Simulation summary

PET-OMat-S (machine-learned potential) run on La3Y12Sc (P4/mmm), Sr substituting for La (site 2 of 2), 1 in 6 finished: ΔE_sub = 0.6 eV
SevenNet-0 (machine-learned potential) run on Li2PbSnS2Se2 (C2), As substituting for S, 1 in 8 finished: ΔE_sub = 1.4 eV
HSE run on Pt5InBi (P4/mmm), Cd_Bi center, on 1 of 4 sublattice sites finished: ΔE_sub = 0.6 eV
r²SCAN+D4 run on hexagonal InN, As_In center, on 1 of 24 sublattice sites finished: ΔE_sub = 2.1 eV
r²SCAN run on BaOsF6 (R-3m), Pb_Ba center, on 1 of 4 sublattice sites finished: ΔE_sub = 5.5 eV
HSE run on Sn3O4 (P2_1/c), Hf_Sn center (6-fold site), on 1 of 12 sublattice sites (remark: doubtful: it includes the strain energy of another functional's geometry) finished: ΔE_sub = -5.6 eV
LDA run on Ag8Sn (I4/mmm), Pb_Ag center (next to 10 Ag and 2 Sn), on 1 of 24 sublattice sites (remark: doubtful: it includes the strain energy of another functional's geometry) finished: ΔE_sub = 0.7 eV
MACE-MPA-0 (machine-learned potential) run on Pd3In (Pm-3m), Re_Pd center, on 1 of 24 sublattice sites finished: ΔE_sub = 2.0 eV
GGA-PBEsol run on AlB2P3 (P6_3mc), Si_B center (site 2 of 2), on 1 of 16 sublattice sites finished: ΔE_sub = 1.0 eV
MACE-MPA-0 (machine-learned potential) run on Heusler Co2MnGa (Fm-3m), V substituting for Co, 1 in 16 finished: ΔE_sub = 0.2 eV
GGA-PBEsol run on LaSe2 (P2_1/c), Te_Se center (next to 1 Se), on 1 of 16 sublattice sites finished: ΔE_sub = 0.5 eV
BEEF-vdW run on In4Ga3AlSb8 (Pm), Zn_Ga center (site 1 of 3), on 1 of 6 sublattice sites (remark: doubtful: it includes the strain energy of another functional's geometry) finished: ΔE_sub = 0.3 eV
PET-OMAD-S (machine-learned potential) run on Sr2MgGa3Al4 (C222), Li_Ga center (5-fold site), on 1 of 9 sublattice sites finished: ΔE_sub = 0.8 eV
optB88-vdW run on RbCdCO3F (P-6c2), Cs_Rb center, on 1 of 6 sublattice sites (remark: doubtful: it includes the strain energy of another functional's geometry) finished: ΔE_sub = 0.0 eV
GGA-PBEsol run on Mg3YCu8 (Cm), Ag_Cu center (site 1 of 4), on 1 of 24 sublattice sites finished: ΔE_sub = 0.2 eV
r²SCAN run on InGa3As4 (Pm), Al substituting for Ga (site 1 of 3), 1 in 12 finished: ΔE_sub = -0.4 eV